At the BEEF-vdW level, Pd$_3$TeSe$_5$ (P3m1) (on the lattice of Pt3TeSe5) shows a density of electronic states g(E) within roughly 0.2 eV on either side of the Fermi level of 0.479 states/eV per atom. According to HISS, Sn$_2$PtBaSi (I4mm) has a volume of 23.9 Å³ per atom. At the DFT (LDA) level, Rb2CrF5 (P4/mmm) (+3% biaxial strain in the (001) plane) shows a largest single-site spin moment (m$_{max}$) of 2.926 μ_B. At the DFT-PBEsol level, wurtzite GaN (+1% biaxial strain in the (10-10) plane) shows a ΔE vs. the undeformed cell of 2.306 meV per atom and a direction-averaged in-plane stress σ$_{ip}$ (positive for tension) of 3.767 GPa.